A (1 0 0)-oriented surface of LaNi2P2 (space group No. 139) (t_film = 4.0 Å) was studied in PBE, where its DOS within ~0.2 eV of E_F equals 0.570 states/eV per atom.
L21 TiCo2Mn was studied in r²SCAN (remark: doubtful), where its DOS within ~0.2 eV of E_F equals 0.348 states/eV per atom, its Fermi-surface average of v_F equals 4.218 10⁵ m/s, its spin polarization P close to the Fermi level equals 76.98 % and its maximum spin magnetic moment on a single atom equals 3.408 μB.
A (0 0 1)-oriented surface of pyrite PdSe2 (t_film = 6.1 Å) was studied in LDA, where its DOS within ~0.2 eV of E_F equals 0.248 states/eV per atom.
TiMoC2 (space group No. 166) was studied in PBE, where its DOS within ~0.2 eV of E_F equals 0.340 states/eV per atom and its Fermi-surface average of v_F equals 5.118 10⁵ m/s.
Within PBE, a (1 0 0)-oriented surface of CaMn2Pb2 (space group No. 139) (t_film = 9.0 Å) (remark: not the ground state) is found to have a DOS within ~0.2 eV of E_F of 0.878 states/eV per atom, a spin polarization P close to the Fermi level of -10.43 % and a maximum spin magnetic moment on a single atom of 3.863 μB.
A thin film exposing the (001) face of Ca2CuO3 (film thickness ~12 Å) was studied in PBE+D3(BJ) (remark: doubtful), where its DOS within ~0.2 eV of E_F equals 0.115 states/eV per atom.
Within PBE, a thin film exposing the (001) face of SrLaI4 (film thickness ~9 Å) (remark: doubtful) is found to have a DOS within ~0.2 eV of E_F of 0.720 states/eV per atom.
A (0 1 0)-oriented surface of CV2 (space group No. 60) (t_film = 8.6 Å) was studied in PBE, where its DOS within ~0.2 eV of E_F equals 0.848 states/eV per atom.
Within PBE, W2GeSi3 (space group No. 38) (remark: doubtful) is found to have a DOS within ~0.2 eV of E_F of 0.118 states/eV per atom.
Within vdW-DF2, an atomically thin sheet of TiSnSe4 (space group No. 10) (1 layer thick) is found to have a DOS within ~0.2 eV of E_F of 0.261 states/eV per atom.
Within PBEsol, a (0 1 0)-oriented surface of Ta5NbC3N3 (space group No. 38) (t_film = 4.5 Å) is found to have a DOS within ~0.2 eV of E_F of 0.901 states/eV per atom.
Within LDA, a (0 1 0)-oriented surface of TiMoAl6 (space group No. 12) (t_film = 5.7 Å) is found to have a DOS within ~0.2 eV of E_F of 0.644 states/eV per atom.
Within PBEsol, a (11-20)-oriented surface of Sr2N (space group No. 166) (t_film = 3.8 Å) (remark: doubtful) is found to have a DOS within ~0.2 eV of E_F of 0.383 states/eV per atom.
Within PBEsol, a (0 1 0)-oriented surface of FeB-type HfSi (space group No. 62) (t_film = 3.8 Å) is found to have a DOS within ~0.2 eV of E_F of 0.625 states/eV per atom.
A (11-20)-oriented surface of PtAu (space group No. 187) (t_film = 7.0 Å) was studied in PBEsol, where its DOS within ~0.2 eV of E_F equals 0.748 states/eV per atom.
A (11-20)-oriented surface of trigonal BaSi2 (space group No. 164) (t_film = 4.0 Å) was studied in PBEsol, where its DOS within ~0.2 eV of E_F equals 0.469 states/eV per atom.